Computed values

According to r2SCAN+rVV10, averaged at 300 K, CsHgCl3 (space group P3_221, No. 154) has a mean hole mass of 0.94 mₑ.
According to DFT-r2SCAN, RbPbF3 (space group R3c) has a hydrostatic piezoelectric coefficient of 6.3 pC/N, a least principal strain coefficient in a field along the polar axis of -8.9 pC/N, a largest piezoelectric shear coefficient of 122.7 pC/N and a largest coupling of a shear thickness vibration of 40.0 %.
At the DFT-PBEsol level, ScIrPd2H2 (space group I4/mmm, No. 139) shows an energy of formation of -0.5 eV/atom.
According to DFT-r2SCAN, CaIrSn2 (space group Cmcm, No. 63) (element: Sn) has a range of the isomer shifts of ¹¹⁹Sn's sites of 0.00 mm/s and a quadrupole splitting of ¹¹⁹Sn of 1.18 mm/s.
According to PBEsol, at 300 K with vibrations, Zr5Pb3Ge (space group P6_3/mcm, No. 193) has a volume at 300 K with vibrations by PBEsol of 21.76 Å³ per atom.
At the r2SCAN+rVV10 level, SrHfZrSnO6 (space group R3, No. 146) shows an energy above competing phases of 112 meV/atom.
According to derived from perturbation theory for the dielectric response (r2SCAN), ScOAt (space group Pmmn, No. 59) has a birefringence within the layers of 0.452.
At the DFT-r2SCAN level, CaMgGa (space group Pnma, No. 62) shows a volume of 24 Å³/atom.